Simulation summary

| compound | method | remark | result |
|---|---|---|---|
| amorphous W48Zr38Al14 | r2SCAN | a learned potential made the glass | modulus of elasticity 105.876 GPa |
| Zr36Cu29Y24B11 amorphous alloy | r2SCAN | a learned potential made the glass; the density missed its lab check | modulus of elasticity 51.367 GPa; mean coordination by solid-angle shells 11.693; mean bond length by solid-angle shells 3.022 Å |
| Fe71B22C7 amorphous alloy | r2SCAN | a learned potential made the glass | modulus of elasticity 173.577 GPa |
| Cu70Zr30 amorphous alloy (at.%) | r2SCAN | a learned potential made the glass; the density missed its lab check | modulus of elasticity 80.865 GPa; mean coordination by solid-angle shells 11.973; mean bond length by solid-angle shells 2.752 Å |